LaMg6Al2 (P4/mmm) by DFT (PBEsol) → lowest optical phonon frequency at Γ (imaginary shown as negative) 93.79 cm-1
CuZnSb (Cmcm) by rVV10 → lowest optical phonon frequency at Γ (imaginary shown as negative) 47.00 cm-1
trigonal GeP (P-3m1) by r2SCAN+rVV10 → lowest optical phonon frequency at Γ (imaginary shown as negative) 74.21 cm-1
rhombohedral In5PSb4 (R3m), (0001) in-plane biaxial strain of -1.5% by r2SCAN meta-GGA → lowest optical phonon frequency at Γ (imaginary shown as negative) 26.45 cm-1
CsRbSb2F8 (C2) by SevenNet-l3i5+D3(BJ) (machine-learned potential) (remark: doubtful: it relaxed to a cell whose proportions differ from the given one's by over 8%) → lowest optical phonon frequency at Γ (imaginary shown as negative) 38.57 cm-1
Mg2SiO4 (I-42d) by r2SCAN meta-GGA → lowest optical phonon frequency at Γ (imaginary shown as negative) 91.93 cm-1, average lattice thermal conductivity at 300 K 11.16 W m-1 K-1, phonon thermal conductivity perpendicular to the c-axis at 300 K 10.85 W m-1 K-1, c-axis phonon thermal conductivity κph at T = 300 K 11.77 W m-1 K-1, average κL at 300 K (isotopically pure) 11.27 W m-1 K-1; vs observed: Mg2SiO4 (forsterite, Pnma): thermal conductivity = 3.3 W/(m K) (ceramic), thermal conductivity = 5.573 W/(m K), thermal conductivity = 3 W/(m K) (ceramic, 298 K)
Ga2Al3P3As2 (Imm2), at 1 GPa by r2SCAN meta-GGA → lowest optical phonon frequency at Γ (imaginary shown as negative) 84.04 cm-1, average high-frequency dielectric constant 8.507, zero-frequency electronic refractive index (directional average) 2.917
monoclinic B6Mo2Ti3W (C2) by DFT (PBEsol) → lowest optical phonon frequency at Γ (imaginary shown as negative) 195.3 cm-1